Crystal & Symmetry & System & Theory & Density of states within about 0.2 eV of the Fermi energy [states/eV per atom] \\
\hline
TaCo$_{6}$Si$_{6}$(10$\bar{1}$1) surface & P6/mmm & film thickness 10.9 Å & r2SCAN+rVV10 & 0.546 \\
Ta$_{5}$Nb$_{2}$(001) surface & I4/mmm & film thickness 11.5 Å & v2-sregTM & 1.132 \\